{"formula": "LiGaSe2", "sg": "Pccm, no. 49", "xc": "rev-vdW-DF2", "configurational energy (Ibam ordering taken as zero) [meV/atom]": 23.57}